Computed values

SOGGA gives Pt substituting for Pd (site 1 of 3) in Ca3La3Pd4 (space group C2) (1 in 12) a density of states within about 0.4 eV of the Fermi energy of 0.750 states/eV per atom.

DFT (LDA) gives a neutral Sn-on-In antisite defect (site 4 of 5) in Sn3In12Mg (space group P4/mmm, #123) (supercell size: 32 atoms) a density of states within about 0.4 eV of the Fermi energy of 0.429 states/eV per atom.

DFT (r2SCAN) predicts that a (100) film of BaRhPdSb2 (about 9 Å thick (on the ordered crystal's own axes)) has a calculated Eg of 0.00 eV.

vdW-DF-cx predicts that SnCuPdSc (space group F-43m, #216) has a calculated Eg of 0.00 eV.

BEEF-vdW gives a (100) slab of Hf5C4N (space group C2/m, #12) (slab thickness = 9.4 Å) a density of states within about 0.2 eV of the Fermi energy of 0.455 states/eV per atom.

r2SCAN+SOC predicts that a (100) slab of TaHfSi (space group P4/nmm, #129) (slab thickness = 5.7 Å) has a surface formation energy of 2.61 J m-2.

DFT (PBEsol) gives the (001) surface of CaZrP (space group P4/nmm) (7.7 Å film) a density of states within about 0.2 eV of the Fermi energy of 0.296 states/eV per atom.

DFT (PBEsol) predicts that a (010) slab of RbC (space group Pnma, #62) (slab thickness = 11.7 Å) has a mean distance to the closest neighbouring atom of 2.145 Å, a geometric slab thickness excluding atomic radii of 10.42 Å and a separation of the closest pair of atoms of 1.265 Å.